Calculated properties

When a Ga atom (bonded to 4 O; 2.50 Å from the defect) at interstitial H (charge -1; as H on metal; nearest metals Ga at 1.6 Å, Ga at 2.3 Å, Ga at 2.5 Å, Ga at 2.7 Å and Ga at 3.0 Å) in amorphous In-Ga-Zn oxide (In:Ga:Zn = 2:3:1) is calculated with LAK on r2SCAN geometries (remark: such values missed their lab check; a learned potential made the glass; usually not the lowest form at this charge), the C_Q (e²qQ/h) of ⁷¹Ga is 20.0 MHz.
When the reaction Ir(MeCp)(cod)* → Ir(cod)* + (MeCp)* on Ir(211) precovered with 1.1 (MeCp) per nm² (1.82 nm² cell, cod: 1,5-cyclooctadiene) is calculated with harmonic transition-state theory on optB88-vdW//rev-vdW-DF2 (remark: the same calculation in rev-vdW-DF2 missed its lab check on clean surfaces' barriers; may be too fast, as any rise to the separated fragments isn't counted), the log10 of the reactive uptake coefficient at 300 °C, excluding site blocking by the layer is 0.0.
When a Cl atom (bonded to Ta; Cl-Ta 2.31 Å; one of 4 alike) of intact adsorbed TaCl5 on amorphous SiO2 bearing 4.1 silicon-bound CH3 groups per square nanometer (adsorbed at an areal density of 0.69/nm²) is calculated with r2SCAN ΔSCF on r2SCAN+rVV10 geometries (remark: not checked against measurements; one small patch, and a learned potential made the glass), the Cl 2p3/2 BE shift from the 5-atom average of Cl bonded to Ta in gas-phase TaCl5 is -1.83 eV, the initial-state term of the Cl 2p3/2 core-level binding-energy shift relative to Cl with an Ta neighbour in gaseous TaCl5, averaged over 5 such atoms is -1.05 eV and the final-state (screening) contribution to the Cl 2p3/2 binding-energy shift relative to Cl bonded to Ta in gaseous TaCl5, averaged over 5 such atoms is -0.78 eV.
When the aqueous oxidation of the Si-Sb bond of Si(OH)3-SbH2 (a cluster model of antimony-doped silicon) by HO2⁻ (microsolvated by 3 additional H2O, c(etchant) = 1 mol/L, oxidation in multiple steps) is calculated with PBE0-D3(BJ)/SMD//B3LYP-D4 (remark: this method missed its lab check; the change with temperature is unreliable), the log10 of the Eyring rate constant per bond (s⁻¹) at 80 °C and 1 M etchant is 6.3.
When Ta incorporated on the Ga sublattice (Ta_Ga) in zinc-blende gallium arsenide (ground-state structure at each charge state q) is calculated with DFT-HSE06, the lowest of the three principal elastic dipole components, charge +1, Fermi level pinned to the VBM (positive = lattice dilation) is 3.4 eV, the intermediate principal value of the force dipole tensor (elastic dipole, positive for dilation of the crystal) in the +1 charge state, EF at the valence band top is 3.4 eV and the maximum eigenvalue of the elastic dipole tensor Pij for q = +1 and EF = E_VBM (positive = expansive) is 5.2 eV.
When two H at a single O vacancy site in amorphous In Zn oxide with In and Zn in the atomic ratio 1:2 (per-site values, averaged) is calculated with HSE06 + transition-state theory with r2SCAN prefactors (remark: a learned potential made the glass; not checked against measurements), the log10 k_hop(100 °C) in s⁻¹, minimum-Ea H migration between metal cations, defect charge 0 is 4.3, the log10 k_hop(250 °C) in s⁻¹, minimum-Ea H migration between metal cations, defect charge 0 is 6.9 and the log10 k_hop(400 °C) in s⁻¹, minimum-Ea H migration between metal cations, defect charge 0 is 8.3.
We ran HSE06 ΔSCF on r2SCAN+rVV10 geometries on an Al atom (in CH6AlN2; bonded to N and C, and to 2 N of the surface) of the adsorbed product of the step N-AlMe2* + N2H4 → N-AlMe(NHNH2)* + CH4 (earlier: AlMe3 monomer binds at N-H and loses Me as CH4) on NH2/H-terminated AlN(10-10) (one NH2 on each top-layer Al, one H on each top-layer N) (adsorbed at an areal density of 1.08/nm²) (remark: not checked against measurements; the product may have lower forms) and found that its binding-energy shift ΔEB of the Al 2p3/2 level relative to Al with 3 C neighbors in gaseous Me3Al is -2.07 eV.
When an N atom (in C4H13N2Si; bonded to H, C and Si; donating an H bond to N) of the adsorbed product of the step N-SiH2(NHtBu)* + NH2 → N-SiH(NH2)(NHtBu)* + H (earlier: SiH2(NHtBu)2 binds at N-H and loses NHtBu as tBuNH2) on Si3N4(0001) (β phase, NH2: 6.0 nm⁻², NH: 6.0 nm⁻²) (adsorbed at an areal density of 0.67/nm²) is calculated with r2SCAN ΔSCF on r2SCAN+rVV10 geometries (remark: not checked against measurements; the product may have lower forms), the core-level N 1s binding-energy shift (relative to N bonded to H, C and Si in gaseous SiH2(NHtBu)2) is -1.60 eV, the initial-state part of the N 1s shift (relative to N bonded to H, C and Si in gaseous SiH2(NHtBu)2) is -0.61 eV and the final-state (screening) part of the N 1s shift (relative to N bonded to H, C and Si in gaseous SiH2(NHtBu)2) is -0.99 eV.
When a hydroxyl's O at interstitial H (charge +1) in amorphous ternary oxide containing indium and gallium in a mole ratio of 3 to 1 is calculated with r2SCAN with a full core hole (remark: such values missed their lab check; a learned potential made the glass; some sites aren't minima in HSE06; some sites include a lasting rearrangement of the glass), the standard deviation (1σ) of the O K-edge absorption centroid shift over 33 sites is 0.21 eV, the defect-induced shift of the O K-edge XANES centroid for the same atom (mean of the 9 sites with 2 In + 1 Ga coordination) is 0.92 eV, the averaged shift in the mean absorption energy of the O K edge relative to the same atom without the defect, 17 sites bonded to 3 In is 1.04 eV and the defect-induced shift of the O K-edge XANES centroid for the same atom (mean of the 3 sites with 1 In + 1 Ga coordination) is 0.84 eV.
We ran r2SCAN ΔSCF on r2SCAN+rVV10 geometries on a C atom (in C10H24N3W; bonded to 3 H and N; one of 2 alike) of the adsorbed product of the step O-H* + W(NtBu)2(NMe2)2 → O-W(NtBu)2(NMe2)* + HNMe2 on hydroxyl-covered (0001) face of alpha-Al2O3 bearing 15.3 bridged OH groups per square nanometre (adsorbed at an areal density of 0.73/nm²) (remark: its lab check passed, but had no case like this; the product may have lower forms) and found that its C 1s binding energy (referenced to the vacuum level of the adsorbate-free surface, calibrated to one measured line) is 289.47 eV.
When Li incorporated on the Ga sublattice adjacent to S incorporated on the N sublattice (Li_Ga–S_N) in wurtzite gallium nitride (charge +1, spin 1, about Cs symmetry, nucleus: Ga with 4 N at 1.93 to 1.94 Å, 1.94 Å from the atom with the most spin, mean of 4 alike) is calculated with PBEsol on HSE06 geometries (remark: the isotropic part lacks core polarization), the Fermi contact term for ⁶⁹Ga is -37.6 MHz and the ⁶⁹Ga anisotropic hyperfine parameter b (A∥ = a + 2b) is 1.02 MHz.
We ran r2SCAN ΔSCF on r2SCAN+rVV10 geometries on a surface Hf atom (bonded to 6 O, and to N of the adsorbate; 3.0 Å below the adsorbate-free surface's top heavy atom) beside the adsorbed product of the step O-H* + ZrCp(NMe2)3 → O-Zr(C5H5)(NMe2)2* + HNMe2 on HfO2 (amorphous, 6.7 surface OH per nm²) (adsorbed at an areal density of 0.84/nm²) (remark: its lab check passed, but had no case like this; one small patch, and a learned potential made the glass; the product may have lower forms; less sure for a transition metal in a compound) and found that its Hf 4f7/2 chemical shift referenced to the substrate's own Hf 4f7/2 line is 0.38 eV, its initial-state Hf 4f7/2 chemical shift referenced to the substrate signal is 0.40 eV and its Hf 4f7/2 XPS shift due to final-state effects, measured from the substrate's own peak is -0.02 eV.
When a parallel GaSe bilayer in AbbA AbbA stacking (P⊥ = 1 GPa, sites bottom → top, anions uppercase) is calculated with DFT (LDA) (remark: not checked against measurements), the energy or enthalpy relative to AbbA BccB stacking is 110.15 meV per unit cell and the d_int (distance between the layers' facing atomic planes) is 3.620 Å.
We ran r2SCAN+rVV10 on the ligand transfer F* + Al(C2H5)3 → C2H5* + AlF(C2H5)2, which hands C2H5 to a top Hf atom (originally bonded to 6 F) on non-crystalline HfF4 (1.39 nm² slab cell) (remark: one site of one small amorphous model) and found that its qTS(F) of the reacting atom (Bader) is -0.85 e, its qTS(Hf) of the reacting atom (Bader) is 2.78 e, its qTS(Al) of the reacting atom (Bader) is 2.39 e and its qTS(C) of the reacting atom (Bader) is -0.52 e.
We ran RPBE on rescaled rev-vdW-DF2 geometries on outward diffusion of N at the Al-terminated NiAl(100) surface (1.5 N atoms/nm², from its most stable site up to 2.15 Å deep to that on the surface) (remark: not checked against measurements) and found that its overall energy barrier without zero-point correction is 0.25 eV.
When a substitutional Cd dopant (Cd_C) in cubic diamond (carbon) (+1 charge state, S = 3/2, nearly tetrahedral (Td) symmetry) is calculated with r2SCAN on HSE06 geometries (remark: such values missed their lab check; not corrected for spin contamination; values under 150 MHz may be the supercell's), the electron spin dipole-dipole part of the fine-structure parameter D is 0.00 MHz and the magnitude of the zero-field splitting parameter E (spin-spin contribution only) is 0.00 MHz.
When N on the B site (N_B) in h-boron nitride (at the measured lattice, charge +1, spin 1/2, about D3h symmetry, nucleus: N with 1 N at 1.38 Å and 2 B at 1.48 Å, 1.38 Å from the atom with the most spin, mean of 3 alike) is calculated with DD-PBE0 on HSE06 geometries, the ¹⁴N Fermi contact hyperfine constant is 1.45 MHz, the dipolar hyperfine coupling T of ¹⁴N (A∥ = A_iso + 2T) is 6.89 MHz, the ¹⁴N nuclear quadrupole coupling constant is 5.53 MHz and the spin density integrated over the atom's Voronoi cell is 0.109 electrons.
We ran DFT-r2SCAN on an In atom (bonded to 6 O; 3.40 Å from the defect) at interstitial H (charge -1; as H on metal; nearest metals In at 1.8 Å, In at 1.9 Å, In at 3.0 Å, In at 3.4 Å and Zn at 3.7 Å) in amorphous ternary oxide containing indium and zinc in a mole ratio of 2 to 1 (remark: such values missed their lab check, which had only other elements; a learned potential made the glass; usually not the lowest form at this charge; includes a lasting rearrangement of the glass) and found that its indium-115 quadrupolar coupling C_Q is -171 MHz and its asymmetry parameter of the nuclear quadrupole interaction is 0.10.
We ran transition-state theory with Eckart tunneling on PBE0-D3(BJ)//ωB97X-D3(BJ) on the gas-phase protolysis Pt(CH3)(NH2)(cod) + NH3 → Pt(NH2)2(cod) + CH4 (cod: 1,5-cyclooctadiene) (remark: the same calculation in ωB97M-V missed its lab check on rates) and found that its log10 of the high-pressure-limit rate constant (cm³ molecule⁻¹ s⁻¹) at 100 °C is -38.1, its log10 of the high-pressure-limit rate constant (cm³ molecule⁻¹ s⁻¹) at 200 °C is -33.3, its log10 of the high-pressure-limit rate constant (cm³ molecule⁻¹ s⁻¹) at 300 °C is -29.9 and its log10 of the high-pressure-limit rate constant (cm³ molecule⁻¹ s⁻¹) at 400 °C is -27.5.
When SiH3Cl* → SiH3* + Cl* on NiSi(111) (Ni/Si-terminated) with 1.3 nm⁻² of preadsorbed N,N'-diisopropylacetamidinate (1.54 nm² cell, iPr-amd: N,N'-diisopropylacetamidinate) is calculated with rev-vdW-DF2 (remark: not checked against measurements; an adsorbed state may be short-lived), the reaction energy relative to isolated adsorbed species, without coadsorbate interactions is -1.11 eV.
When an O atom (neighbours In at 2.13 Å (which has 4 O), In at 2.21 Å (5 O), In at 2.38 Å (6 O), In at 2.40 Å (5 O); 2.5 Å from the defect) at an O vacancy (charge +2; the missing O was bonded to 4 In; nearest metals In at 2.3 Å, In at 2.5 Å, In at 2.5 Å, In at 3.1 Å and In at 3.6 Å) in amorphous indium gallium zinc oxide with an atomic ratio of In:Ga:Zn = 10:1:1 (broadening of 1 eV, energy axis shifted so the ZnO peak matches experiment) is calculated with LAK with a full core hole on r2SCAN geometries (remark: not checked against measurements; a learned potential made the glass), the cross section at the 1st of 3 maxima in the O K-edge NEXAFS spectrum is 0.99 Mb, the σ_abs at O K-edge peak 2 of 3 is 0.89 Mb and the O K-edge XAS peak height (absolute cross section, 3rd of 3 peaks) is 0.71 Mb.
When AlP (aluminum phosphide) (space group F-43m, #216) (sheared along [-1-12] on (111), cell otherwise free to relax) is calculated with DFT-r2SCAN (remark: past the first instability in r2SCAN), the interatomic distance of the most elongated Al-P neighbor pair at 28% applied shear strain is 2.468 Å, the interatomic distance of the most elongated Al-P neighbor pair at 31.5% applied shear strain is 2.504 Å, the interatomic distance of the most elongated Al-P neighbor pair at 32.9% applied shear strain is 2.520 Å, the interatomic distance of the most elongated Al-P neighbor pair at 35% applied shear strain is 2.547 Å and the interatomic distance of the most elongated Al-P neighbor pair at 38.5% applied shear strain is 2.586 Å.
When gaseous LaEt2(NH2) (name: amidodiethyllanthanum) is calculated with ωB97M-V//ωB97X-D3(BJ) (remark: not checked against measurements), the IP_vert is 7.57 eV, the IE_ad is 6.55 eV, the adiabatic electron affinity is 0.18 eV and the anion VDE is 0.46 eV.
We ran DFT-r2SCAN on In2O3 (indium oxide) (space group Ia-3, #206) (cubic bixbyite, relaxed uniaxial tension in the [110] direction) and found that its ΔV/V0 at 15% tensile strain is 5.1 %, its ΔV/V0 at 16.2% tensile strain is 5.5 % and its ΔV/V0 at 17.5% tensile strain is 6.1 %.
We ran r2SCAN+rVV10 on one H2 molecule in non-crystalline WO3 (energetically preferred site in one glass model, centered 2.89 Å from the nearest atom of the unperturbed network, closest approach H–O at 2.65 Å) (remark: not checked against measurements; a learned potential made the glass; its cells are open ones, with large voids) and found that its ΔE_sol (free gas → dissolved state, negative if exothermic) is -0.12 eV and its ΔZPE of dissolution is 0.06 eV.
We ran r2SCAN+rVV10 on a free-standing (011) film of 12 cation layers cut from antipolar orthorhombic (Pbca) Hf0.5Zr0.5O2 (indexed on a 10.0 × 5.2 × 5.1 Å cell, Hf and Zr in alternate planes, bare) (remark: not checked against measurements) and found that its average nearest-neighbour bond length in cation plane 1 starting from the higher-vacuum-level face is 2.042 Å, its average nearest-neighbour bond length in cation plane 2 starting from the higher-vacuum-level face is 2.135 Å, its average nearest-neighbour bond length in cation plane 3 starting from the higher-vacuum-level face is 2.146 Å, its average nearest-neighbour bond length in cation plane 4 starting from the higher-vacuum-level face is 2.143 Å, its average nearest-neighbour bond length in cation plane 5 starting from the higher-vacuum-level face is 2.142 Å and its average nearest-neighbour bond length in cation plane 6 starting from the higher-vacuum-level face is 2.142 Å.
When the band of the antisymmetric C-H stretch of CH3 bonded to N (the higher in wavenumber of 2 such; 2 modes per cell) at the reacting site after the step SiMe3(NMe2) → SiMe3* + NMe2* on clean (010) surface of the β polymorph of Ga2O3 (1.4 nm² per periodic cell) is calculated with DFT-PBEsol (remark: such values missed their lab check in r2SCAN+rVV10; the product may have lower forms), the mean harmonic wavenumber weighted by IR intensity is 3032 1/cm.
We ran r2SCAN+rVV10 on RuCp2 adsorbed on bare Si0.5Ge0.5(100), with buckled dimers (p(2×2)) (non-dissociative adsorption, θ = 0.82 nm⁻²) (remark: partly dissociated, with a bond stretched by over 18%; one random arrangement of the alloy) and found that its surface deformation energy is 2.29 eV, its adsorbate deformation energy is 5.80 eV, its interaction energy between the deformed adsorbate and the deformed surface is -10.02 eV and its E_ads,nl (nonlocal dispersion part of the adsorption energy) is -0.68 eV.
When a substitutional S dopant adjacent to a substitutional S dopant (S_Si–S_Si) in silicon-I (charge +1, spin 1/2, about D3d symmetry, nucleus: Si with 4 Si at 2.35 to 2.36 Å, 3.86 Å from the atom with the most spin, mean of 6 alike) is calculated with DFT-HSE06 (remark: probably depends on the cell's size; sensitive to the k-mesh; the isotropic part lacks core polarization), the Si-29 contact hyperfine constant is -13.8 MHz and the b(²⁹Si) (A∥ = a + 2b) is -0.42 MHz.
When ZrN(100) + 7.2 I/nm² (adsorbed on the bare surface) (0.84 nm² slab cell) is calculated with r2SCAN+rVV10, the broken backbonds per supercell is 0.
When the etch step (*Ge)SiH3 → *GeH + SiH2(g) (SiH2 leaving) on Ge(111), with one H on each top Ge atom (1.25 nm² cell) is calculated with HSE06-D3(BJ)//r2SCAN+rVV10 (remark: its k-points omit Γ, so the gap may be too wide), the calculated HOMO–LUMO gap of the thin slab before the step, including surface states is 1.82 eV, the vacuum-aligned HOMO level of the starting slab is -4.86 eV, the E_LUMO (slab, before reaction, vs. vacuum) is -3.05 eV, the calculated Eg (thin slab with surface states, after the step, any gaseous product desorbed) is 1.82 eV, the highest occupied energy level of the slab relative to vacuum after the reaction step and removal of any gaseous product is -4.87 eV and the vacuum-aligned lowest unoccupied level of the product slab, free of gaseous products is -3.05 eV.
We ran transition-state theory on HSE06-D3(BJ)//r2SCAN+rVV10 on the reaction O-H* + O-GaEt2* → (O)2GaEt* + C2H6 (later ligand exchange; following O-H* + GaEt3 → O-GaEt2* + C2H6; the grafted Ga is bonded to two O of the surface) on amorphous InGaZnO4 surface bearing 6.9 OH groups per nm² (in-plane supercell area 1.16 nm²) (remark: r2SCAN+rVV10 missed its lab check on barriers; a higher saddle may lie on the way; a lower path may exist; one patch of a glass that a learned potential made) and found that its log₁₀ of the first-order rate constant for barrier crossing at 100 °C, in s⁻¹ is -9.2, its log₁₀ of the first-order rate constant for barrier crossing at 200 °C, in s⁻¹ is -4.8, its log₁₀ of the first-order rate constant for barrier crossing at 300 °C, in s⁻¹ is -1.9 and its log₁₀ of the first-order rate constant for barrier crossing at 400 °C, in s⁻¹ is 0.2.